| compound | space group | case | method | remark | log10 of the vacancies per host atom needed to trap half of the He (100 °C) | log10 of the vacancies per host atom needed to trap half of the He (400 °C) | log10 of the vacancies per host atom needed to trap half of the He (800 °C) |
|---|---|---|---|---|---|---|---|
| TaC | Fm-3m | He trapped at a vacancy of C | r²SCAN | not checked against measurements | -29.5 | -17.0 | -11.3 |
| AuAl2 | No. 225 | He bound to the Al vacancy | r2SCAN+rVV10 on rescaled r2SCAN geometries | not checked against measurements; a site further from the vacancy may bind it more | -1.6 | -1.4 | -1.4 |